First-principles data

compound; space group; case; functional; remark; CBM effective mass [mₑ]
ordered Mo₀.₂₅W₀.₇₅S₂; Imm2; -2% biaxial strain in the (010) plane; r2SCAN+rVV10; doubtful; 0.52
ordered Hg₀.₅Zn₀.₅S; P3m1; -; PBE; -; 0.07
MgSn₂TeO₆; Fm3̄m; -; PBEsol; -; 0.49
Li₃Sb (lithium antimonide); Fm3̄m; +2.4% biaxial strain in the (111) plane; PBE; -; 0.35
Zn₄SSe₂Te; Aem2; -; GLLB-SC; -; 0.13
Al₇Ga₂P₃As₆; Cm; -4.5% uniaxial strain along [100]; LDA; -; 0.35
LiAg₃Cl₄; P4̄3m; -; GFN1-xTB (tight binding); -; 1.06
HfGeSi₂O₈; C2/m; -; PBEsol; -; 0.40
MgCdGa4O8; F-43m; -1% uniaxial strain along [110]; PBEsol; -; 0.24
PbZrO₃ (PZO); P4mm; -; r2SCAN; -; 0.34
ordered WS₀.₇₅Se₁.₂₅; P3m1; +2.25% uniaxial strain along [0001]; LDA; -; 0.36
Sc₂Ge₂O₅; P3̄m1; -; rev-vdW-DF2; -; 0.63